First-principles data

According to PBEsol+DMFT at 600 K with a fixed double counting, paramagnetic, Ti2VGa (F-43m) has a gap in the paramagnetic DMFT spectral function of 0.0 eV, an effective mass enhancement from dynamical mean-field theory of 1.64, a γ per formula unit (DMFT) of 33.2 mJ/(mol K²), a largest instantaneous local magnetic moment along one axis from DMFT of 2.19 μ_B and a largest dynamically screened local magnetic moment along a single axis in the paramagnetic phase (DMFT) of 0.94 μ_B.
At the PBEsol+DMFT at 600 K with a fixed double counting, paramagnetic level, Ru4Si3 (Pnma) shows a gap in the paramagnetic DMFT spectral function of 0.0 eV, an effective mass enhancement from dynamical mean-field theory of 1.13, a γ per formula unit (DMFT) of 7.9 mJ/(mol K²), a DMFT instantaneous local magnetic moment of 1.48 μ_B and a long-time local moment from DMFT of 0.11 μ_B.